Calculated properties

We ran HSE06 hybrid DFT on ZnAg6Ca2 in No. 164 and found that its N(E) within ~0.4 eV of EF is 0.294 states/eV per atom. When the (110) surface of Zr2NbPd in P4/mmm (4.7 Å film) is calculated with GGA-PBEsol (remark: doubtful), the N(E) within ~0.2 eV of EF is 1.359 states/eV per atom. We ran GAM on a (001)-oriented TlCO2H surface in No. 52 (8.7 Å slab) and found that its E_vac − E_CBM is 3.10 eV. We ran DFT-LDA on antimony substituting for molybdenum (Sb_Mo) (site 2 of 2) in ReMo2TaSe8 in No. 25 (site fraction 1/4) and found that its N(E) within ~0.4 eV of EF is 0.368 states/eV per atom, its total spin moment per cell is 0.000 μ_B and its maximum site-projected spin moment is 0.000 μ_B. We ran DFT-LDA on Ni3CuSn3 in Cm and found that its N(E) within ~0.2 eV of EF is 0.519 states/eV per atom. We ran HSE06 hybrid DFT on an atomically thin sheet of Mo4S5Se2Te (remark: doubtful) and found that its E_vac − E_CBM is 3.66 eV. We ran r²SCAN+D3(BJ) on molybdenum substituting for phosphorus (Mo_P) in PNF2 in No. 36 (site fraction 1/8) and found that its theoretical largest energy gap near the Fermi level is 2.313 eV and its theoretical energy gap between occupied and unoccupied states is 0.929 eV. When a (11-20)-oriented PdPt2Co surface in No. 166 (6.8 Å slab) is calculated with HSE12, the vacuum work function is 4.78 eV. We ran TM on CuMgCa in No. 157 and found that its N(E) within ~0.4 eV of EF is 0.609 states/eV per atom. We ran r2SCAN meta-GGA on a neutral silicon-on-carbon antisite (Si_C) (next to 3 Si and 1 Sn) in SnSi4C3Ge2 in No. 156 (30-atom cell, μi = μi(pure element)) and found that its formation energy E_f is -1.00 eV. When Cs3VO2S2 in Imm2 is calculated with r2SCAN meta-GGA (remark: doubtful: it relaxed to a cell whose proportions differ from the given one's by over 8%), the conduction-band effective mass is 2.42 m_e. When a (10-10)-oriented Ga5IrZr3 surface in No. 189 (5.7 Å slab) is calculated with GGA-PBEsol, the surface formation energy is 1.76 J m-2. When GaVO3 in No. 194 is calculated with GGA-PBEsol (remark: doubtful: the cell is unstable against strain in DFT), the C11 is 227.9 GPa, the C12 is 305.7 GPa, the C13 is 138.9 GPa, the C33 is 293.8 GPa and the C44 is 91.08 GPa. We ran rVV10 on oxygen substituting for chlorine (O_Cl) (site 3 of 3) in TiN3Cl3 in No. 2 (16.7% O-doped) and found that its total spin moment per cell is 1 μ_B and its maximum site-projected spin moment is 0.213 μ_B. When platinum substituting for gold (Pt_Au) in Zn2Cu5Au in No. 55 (site fraction 1/4) is calculated with r2SCAN meta-GGA, the N(E) within ~0.4 eV of EF is 0.277 states/eV per atom. When an atomically thin sheet of ordered Sn0.5Ge0.5Te in No. 160 (1 layer thick) is calculated with rev-vdW-DF2 (remark: doubtful), the ionization potential is 5.04 eV. When NiFeZr5Hf in No. 42 is calculated with GGA-PBEsol, the average volume per atom is 18.7 A^3/atom. When a (110)-oriented InCuCoSc surface in No. 216 (6.6 Å slab) is calculated with N12, the magnetization M is 0.00 μ_B/atom. When oxygen substituting for nitrogen (O_N) (site 2 of 2) in Ga7N2P2As3 in No. 1 (site fraction 1/4) is calculated with MACE-MPA-0+D3(BJ) (machine-learned potential), the substitution energy is -2.57 eV. We ran r2SCAN meta-GGA on a neutral Co-on-Rh antisite in TaMoRh3Co3 in P-6m2 (24-atom cell) and found that its N(E) within ~0.4 eV of EF is 0.716 states/eV per atom, its spin polarization near the Fermi level is -27.79 % and its maximum site-projected spin moment is 1.367 μ_B. We ran r2SCAN meta-GGA on a neutral nickel-on-niobium antisite (Ni_Nb) in Ni2Nb in No. 139 (27 atoms/cell) and found that its N(E) within ~0.4 eV of EF is 0.686 states/eV per atom. We ran HSE06 hybrid DFT on CaMg2Cu2 in I4/mmm and found that its theoretical band gap is 0.00 eV. When gold substituting for rhodium (Au_Rh) (site 1 of 3) in CuRh4Sr2Sb3 in No. 21 (site fraction 1/12) is calculated with HISS, the N(E) within ~0.4 eV of EF is 0.435 states/eV per atom. We ran HSE12 on the (010) surface of KNa2P in Pmmn (12.8 Å film) and found that its theoretical band gap is 1.11 eV. When Sn3Te2S2 in No. 12 is calculated with DFT-LDA, the N(E) within ~0.2 eV of EF is 0.400 states/eV per atom. We ran r²SCAN+SOC on a (110)-oriented GaBa5 surface in No. 123 (5.8 Å slab) and found that its N(E) within ~0.2 eV of EF is 1.522 states/eV per atom. We ran r²SCAN+SOC on N substituting for C (next to 6 Zr) in HfZr3C4 in R-3m (1 in 16) and found that its N(E) within ~0.4 eV of EF is 0.136 states/eV per atom. We ran optB88-vdW on tantalum substituting for hafnium (Ta_Hf) in ordered Hf0.5Ti0.5Te2 in No. 10 (site fraction 1/4) and found that its substitution energy is 1.84 eV. We ran GGA-PBEsol on GaCa5 in No. 123 and found that its cell length a is 3.736 Å, its c-axis length is 14.91 Å, its mass per unit volume is 2.155 g/cc, its nearest-neighbor distance averaged over all atoms is 3.448 Å and its shortest nearest-neighbor distance is 3.160 Å. When CaLaPd4Ge2 in P-6m2 is calculated with PET-OMat-S (machine-learned potential), the bulk modulus B0 is 71 GPa. When indium substituting for tin (In_Sn) (next to 1 Bi and 5 Sb) in BiSn5Sb4 in No. 69 (site fraction 1/15) is calculated with r²SCAN+SOC, the N(E) within ~0.4 eV of EF is 0.489 states/eV per atom. When Co6FeGe in No. 187 is calculated with PBEsol+DMFT, the largest screened d-shell local moment in the paramagnetic phase is 1.762 μ_B and the largest unscreened (instantaneous) d-shell local moment is 2.391 μ_B.